Within PBEsol0, a sheet of W2MoS6 is found to have a computed widest gap near the Fermi level of 3.025 eV and a computed gap between filled and empty levels of 3.025 eV. ordered AlAs₀.₅P₀.₅ (P4̄m2, No. 115) was studied in TPSS, where its computed widest gap near the Fermi level equals 1.291 eV and its computed gap between filled and empty levels equals 1.291 eV. Within DFT-PBEsol, a neutral K monovacancy (site 2 of 3) in K₆Si₂O₇ (P2₁/c, No. 14) (30-atom cell) is found to have a computed widest gap near the Fermi level of 3.808 eV and a computed gap between filled and empty levels of 0.000 eV. Within PBE+D4, MgZn₄SSe₄ (Cm, No. 8) is found to have a computed widest gap near the Fermi level of 1.411 eV and a computed gap between filled and empty levels of 1.411 eV. Within PBE+D3(BJ), a neutral S monovacancy (site 1 of 4) in ordered InSe₀.₅S₀.₅ (P1, No. 1) (32-atom cell) is found to have a computed widest gap near the Fermi level of 0.317 eV and a computed gap between filled and empty levels of 0.317 eV. Within vdW-DF, a neutral Ge monovacancy in In₂Ge₂O₇ (indium germanate) (Fd3̄m, No. 227) (44-atom cell) is found to have a computed widest gap near the Fermi level of 0.929 eV and a computed gap between filled and empty levels of 0.000 eV. Measurements on undoped In2Ge2O7 (C2/m) find a band gap of 4.43 eV. A neutral Si-on-Ge antisite (site 1 of 2) in ordered Ge₀.₂₅Si₀.₇₅ (R3m, No. 160) (32-atom cell) was studied in DFT-PBE, where its computed widest gap near the Fermi level equals 0.703 eV and its computed gap between filled and empty levels equals 0.703 eV. rutile zinc fluoride (under +1.6% of biaxial strain in the (001) plane) was studied in DFT-PBE, where its computed widest gap near the Fermi level equals 3.522 eV and its computed gap between filled and empty levels equals 3.522 eV. As measured, unstrained ZnF2 (P42/mnm) has a band gap of 7.0 eV. A neutral Si-on-Sn antisite in SnSi₂O₆ (C2, No. 5) (36-atom cell) was studied in DFT-PBE, where its computed widest gap near the Fermi level equals 3.374 eV and its computed gap between filled and empty levels equals 3.374 eV. Substitutional As on the Se site (3-fold site) in antimonselite (antimony triselenide) (1 in 24) was studied in rVV10, where its computed widest gap near the Fermi level equals 0.580 eV and its computed gap between filled and empty levels equals 0.000 eV. In experiments on undoped Sb2Se3 (orthorhombic, Pnma), the band gap is 1.2 eV (0 K, approximate). Substitutional Ge on the Si site in quartz (silica) (P3₂21, No. 154) (1 in 9) was studied in DFT-PBE, where its computed widest gap near the Fermi level equals 5.098 eV and its computed gap between filled and empty levels equals 5.098 eV. Experimentally, undoped SiO2 (quartz, P3121) has a band gap of 9.0 eV (approximate). Within HSE06@PBE, a neutral O monovacancy in a sheet of LiOH (lithium hydroxide) (24-atom cell) is found to have a computed widest gap near the Fermi level of 4.509 eV and a computed gap between filled and empty levels of 4.509 eV.